Simulation summary

Formula, Symmetry, Theory, Result
Ba4Ga6O12S, I-43m, r²SCAN, calculated direct gap E_g^dir 2.76 eV
Au6Ge2Sr, "P4/mmm, tetragonal", r²SCAN, first-neighbor distance r(Ge–Ge) 2.55 Å; distance between the nearest gold and germanium atoms 2.58 Å; first-neighbor distance r(Au–Au) 2.90 Å; distance between the nearest strontium and gold atoms 3.36 Å
Ba8InSn2, "C2/m, monoclinic", r²SCAN, average Bader volume of Ba 39.8 Å^3; average Bader volume of In 71.6 Å^3; average Bader volume of Sn 64.8 Å^3
BaMg4Sn8, I4/mmm, r²SCAN, PDOS(E_F) of barium 5d orbitals per eV per atom of Ba 0.59; PDOS(E_F) of tin 5s orbitals per eV per atom of Sn 0.099; PDOS(E_F) of tin 5p orbitals per eV per atom of Sn 0.46